Simulation summary

Compound; Space group; System; Functional; Remark; Result
monoclinic Cu2HgGeSeS3; Cm, monoclinic; H at an interstitial site (H_i); r²SCAN with HSE06 band edges; -; "(0/+) defect level above the top of the valence band 0.94 eV; (0/+) defect level below the bottom of the conduction band 0.01 eV"
r-boron monosulfide; -; H at an interstitial site (H_i); HSE06; further charges may be stable; "(-/+) defect level above the top of the valence band 1.67 eV; (-/+) defect level below the bottom of the conduction band 1.28 eV"
trigonal BaMg5As4; P-3m1, trigonal; As vacancy (V_As), 2d (1/3, 2/3, z) with z = 0.39; HSE06; further charges may be stable; "(2+/3+) defect level above the top of the valence band 0.06 eV; (2+/3+) defect level below the bottom of the conduction band 1.32 eV; (+/2+) defect level above the top of the valence band 0.25 eV; (+/2+) defect level below the bottom of the conduction band 1.13 eV; (0/+) defect level above the top of the valence band 1.37 eV; (0/+) defect level below the bottom of the conduction band 0.02 eV"
tetragonal silver orthosilicate; P42/n, tetragonal; N substituting for O (N_O); HSE06; further charges may be stable; "(-/0) defect level above the top of the valence band 1.19 eV; (-/0) defect level below the bottom of the conduction band 0.66 eV"